Sn₂SiTe₆ (#15) was studied in r2SCAN+rVV10, where its shear modulus equals 9 GPa and its Young's modulus (Y) equals 23 GPa.
Within r2SCAN, Ca2Cd5 (Ibam) is found to have an E_form of -0.29 eV per atom.
Within Boltzmann transport with scattering in proportion to the density of states (r2SCAN's bands fitted to HSE06's, with spin-orbit coupling), BiCuTe2 (P3m1) (temperature: 600, bands: hse06, doping: 19) is found to have a Seebeck coefficient at 600 K and an electron concentration of 10¹⁹ cm⁻³ (scattering rate proportional to the DOS) of -41 μV K⁻¹ and a Seebeck coefficient at 600 K and a hole concentration of 10¹⁹ cm⁻³ (scattering rate proportional to the DOS) of -14 μV K⁻¹.
Within HSE06, Sr₅Mn₅O₁₃ (#83) is found to have a calculated direct gap Eg^dir of 2.01 eV.
Within spin-polarised G0W0 from r2SCAN+U, LiNiMnO₄ (#74) (start: r²SCAN+U) is found to have a lowest empty d level relative to the conduction band minimum (G0W0 on top of r²SCAN+U) of 0.00 eV.
Within Ziman's formula (on r2SCAN's electron-phonon coupling, with PBEsol's spin-orbit correction), SrMg₂Au₄ (#139) is found to have a temperature coefficient of the phonon-limited resistivity at 300 K (r2SCAN, with any spin-orbit correction) of 0.346 % per K.
Within Boltzmann equation in r2SCAN, CoScTe (#216) is found to have a wave-like tunneling fraction of the lattice thermal conductivity at 300 K from the Boltzmann transport equation with r2SCAN of 0.40 %, a ratio of maximum to minimum directional lattice thermal conductivity at 300 K from the Boltzmann transport equation with the r2SCAN functional of 1.00, a lattice thermal conductivity along the least conductive direction at 300 K (BTE, r2SCAN) of 15.01 W/(m K), a ⟨Γ/ω⟩ (phonon BTE, r2SCAN, 300 K) of 0.44 % and a r²SCAN-calculated mean κph at 300 K of 15.01 W/(m K).
O3-NaScO2 (R-3m) (wavelength: 589) was studied in HSE06 with independent particles, at 589 nm, where its n at 589 nm (HSE06, for ħω < direct Eg) equals 1.84 and its 589 nm birefringence with the HSE06 hybrid functional (if the photon energy is less than the direct gap) equals 0.102.
a (110)-oriented chalcopyrite CuGaTe₂ surface was studied in r2SCAN, where its E_surf equals 0.37 J/m².
a (103)-oriented Li₃Pd₄Sb surface (#139) was studied in r2SCAN, where its workfunction equals 3.60 eV.
Within HSE06, AgPt2Se3 (P-3m1) is found to have a calculated electronic band gap of 0.66 eV.
Within r2SCAN, ZnMnTi2O6 (R3) is found to have a total magnetic moment per atom of 0.00 μB/atom.
Within PBEsol, on the structure from r2SCANh, of the electrons alone, at long wavelengths, Ba3Hf2O7 (I4/mmm) is found to have a PBEsol refractive index of 2.134 and a PBEsol birefringence of 0.010.
Within r2SCAN, a (111)-oriented Mn₂CrO₄ surface (#15) (remark: may be polar) is found to have an E_surf of 1.37 J/m².
Within r2SCAN, with independent particles, GdNiAl₂ (#63) is found to have a thin-film extinction coefficient (k) at λ = 193 nm of 2.09 and a refractive index n of the film at 193 nm of 1.42.
Within r2SCAN, Ruddlesden-Popper Ba₂ZrS₄ is found to have an E_form of -2.22 eV per atom.
TlBiSe₂ (#166) was studied in r2SCAN+rVV10, where its ρ equals 8.05 g/cm^3, its energy relative to competing phases equals -48 meV atom⁻¹ and its E_coh per atom equals 3.08 eV per atom.
Ni6ZnSn (P-6m2) was studied in r2SCAN (remark: the magnetic order is undecided), where its max. atomic moment equals 0.42 μ_B, its saturation magnetization equals 0.00 T, its magnitude of the spin polarisation P at the Fermi energy equals 0.00 % and its magnetic energy difference ΔE = E_other − EFM (lowest-energy other order) equals -3 meV per magnetic atom.
Fe3Al (Fm-3m) (j: 0.3, double counting: fixed, bands: r2scan, kelvin: 600) was studied in r2SCAN+DMFT at 600 K with J = 0.3 eV and a fixed double counting, paramagnetic, with an assumed rate for phonons, where its electrical resistivity ρ of the paramagnetic phase at 600 K from DMFT equals 158 uOhm cm.
MgCdZn₂Te₄ (#121) was studied in r2SCAN+rVV10, where its ρ equals 5.22 g/cm^3, its energy relative to competing phases equals 17 meV atom⁻¹ and its E_coh per atom equals 2.70 eV per atom.
GaAl₂P₃ (#9) was studied in r2SCANh (remark: without LO-TO splitting), where its highest-frequency Γ mode without LO–TO splitting equals 449 cm^-1.
Measurements on CaSi2 (C12, R-3m) find a density of 2.5 g/cm³. Within optB86b-vdW, hR3-CaSi₂ is found to have a ρ of 2.41 g/cm^3, an energy relative to competing phases of -14 meV atom⁻¹ and a density of states at the Fermi energy of 0.24 per eV per atom.
Within perturbation theory (r2SCAN), In₂SiTe (#122) (temperature: 600, bands: hse06, carriers: electrons, doping: 19) is found to have a high-frequency dielectric constant used as input to AMSET of 11.8.
Within Boltzmann equation in r2SCAN, ZnAlON (#26) is found to have a wave-like tunneling fraction of the lattice thermal conductivity at 300 K from the Boltzmann transport equation with r2SCAN of 0.65 %, a ratio of maximum to minimum directional lattice thermal conductivity at 300 K from the Boltzmann transport equation with the r2SCAN functional of 1.30, a lattice thermal conductivity along the least conductive direction at 300 K (BTE, r2SCAN) of 22.30 W/(m K), a ⟨Γ/ω⟩ (phonon BTE, r2SCAN, 300 K) of 1.04 % and a r²SCAN-calculated mean κph at 300 K of 25.8 W/(m K).
BaZnO₂ (#152) was studied in r2SCAN, of the electrons alone, at long wavelengths, where its birefringence equals 0.011 and its refractive index (RI) equals 1.968.
Within Meep, on r2SCAN with the gap of HSE06, cubic BaSnO3 (Pm-3m) is found to have a metalens zone efficiency at 365 nm of 41.3 %.
Within HSE06, of the electrons alone, at long wavelengths, chalcopyrite LiAlTe₂ is found to have a birefringence of 0.054 and a refractive index (RI) of 2.350.
Au4HgIn3 (Pmm2) was studied in r2SCAN+rVV10, where its E_form equals -0.19 eV per atom.
Within r2SCAN, FeRu₈ (#139) is found to have an E_form of 0.13 eV per atom.
MgHgSi₂P₄ (#82) (temperature: 300) was studied in HSE06, where its c-axis κl at T = 300 K obtained by solving the BTE at the HSE06 level equals 7.54 W/(m K).
Within r2SCAN+U, Cu(IO3)2 (P21) is found to have a max. atomic moment of 0.74 μ_B, a saturation magnetization of 0.00 T and a magnetic energy difference ΔE = E_other − EFM (lowest-energy other order) of -1 meV per magnetic atom.
Within r2SCAN, CuSbS (#31) is found to have a ρ of 6.12 g/cm^3, an energy relative to competing phases of 105 meV atom⁻¹, an E_coh per atom of 3.27 eV per atom and a density of states at the Fermi energy of 0.35 per eV per atom.